1. InSbO4 [I-4, tetragonal]: HSE06+BSE binding energy of the lowest zero-momentum exciton 1.439 eV, lowest bright exciton energy 3.030 eV, n_BSE(589 nm) 1.880
2. La3Y2LuSb3P3 [Cm, monoclinic]: r2SCAN (remark: without LO-TO splitting) highest optical phonon frequency at Γ 244 cm^-1
3. BaBi2ZrO6 [R-3, rhombohedral]: HSE06 computed bandgap 3.90 eV
4. In4AsBi3 [R3m, rhombohedral], fixed Ga4AsBi3 cell: HSE06 density of electronic states g(E) within roughly 0.2 eV on either side of the Fermi level 0.032 states/eV per atom
5. MnGa4 [Im-3m]: TPSS net spin moment 0.00 μB/atom
6. Y3Al2InN6 [C2/m, monoclinic]: TM hole effective mass (harmonic mean over directions) 0.600 m_0
7. BeZnSnSiP4 [I-4, tetragonal]: PBEsol+D3(BJ) hole effective mass (harmonic mean over directions) 0.238 m_0
8. TiSTe [P-3m1, trigonal]: LDA atomic volume 20.6 Å^3/atom
9. Mg5S4Te [I-4m2], +1.5% biaxial strain in the (001) plane: r2SCAN atomic volume 24.8 Å^3/atom
10. WTa5C6 [C222, orthorhombic]: PBEsol (remark: without LO-TO splitting) highest optical phonon frequency at Γ 738 cm^-1
11. LiAlI4 [I-4, tetragonal]: HSE06 (remark: without LO-TO splitting) highest optical phonon frequency at Γ 340 cm^-1
12. BaPd2Ag4 [I4/mmm, tetragonal]: r2SCAN electrical resistivity at 300 K 16.7 micro-ohm cm
13. Ga6Se5S [P3m1, trigonal]: MACE-MPA-0+D3(BJ) (machine-learned potential) atomic volume 24.2 Å^3/atom
14. Pb7S2Se3Te2 [R3m, rhombohedral]: r2SCAN electron effective mass m* 0.49 m_0
15. GaAlNAs [P222_1, orthorhombic], +2% equibiaxial strain in (010): OFR2 (remark: doubtful: the average over energy may be far from the value at the Fermi level itself, and can even change the other way) density of electronic states g(E) within roughly 0.2 eV on either side of the Fermi level 0.157 states/eV per atom
16. NaMg2AlSe4 [I-42m, tetragonal]: r2SCAN electron effective mass m* 0.23 m_0